[HSE06@PBE] Bi5SbSe4Te5 (P3m1): calculated lowest direct bandgap = 0.746 eV